Calculations on adsorbed CH3CH2I on the ruthenium (0001) surface already bearing 1.9 methylcyclopentadienyl groups per square nanometer (periodic surface cell of 1.59 square nanometres) with RPBE//rev-vdW-DF2 (remark: the same calculation in rev-vdW-DF2 missed its lab check on clean surfaces) yield an adsorption energy ΔE_ads (exothermic negative) of -0.14 eV.